DFT results

| Crystal | Case | Theory | Average Sn–N(amine) bond length [angstrom] | Average Sn–O(carboxyl) bond length [angstrom] | Average Sn–OH₂ bond length [angstrom] | Number of hydrogen bonds donated to outer-sphere water molecules | Number of H-bonds accepted from outer-shell waters |
|---|---|---|---|---|---|---|---|
| aqueous [Sn(C2H4NO2)(H2O)2]⁺ | seesaw, singlet, ligand bound by 1 amine N and 1 carboxyl O; ligand, in any protonation state: glycinate | B3LYP-D4/C-PCM with 12 explicit outer waters | 2.300 | 2.341 | 2.344 | 6 | 3 |